First-principles data

Within MACE-MPA-0 (machine-learned potential), Cu2Sc3GaO8 (copper scandium gallium oxide) (R-3m) (-3% isotropic strain within the (11-20) plane) is found to have a volume per atom of 11 Å³/atom.